Calculated properties

Compound; Case; Theory; Remark; Bonded Ta–H distance [Å]; Ta-Ta bond length (min) [Å]; Ta-Ta bond length (max) [Å]; Distance from surface Ta to the bonded C atom of the adsorbate [Å]
Ta(110) (clean surface); "surface Ta atom (bonded to H and 10 Ta, and to C of the adsorbate; 0.1 Å above the adsorbate-free surface's top heavy atom; one of 2 alike) beside reacted C2H4 (split into C2H2 (on Ta) and 2 × H (on Ta)), adsorbed at an areal density of 0.81/nm²"; r2SCAN+rVV10; other products may be lower; 2.16; 2.84; 3.31; 2.21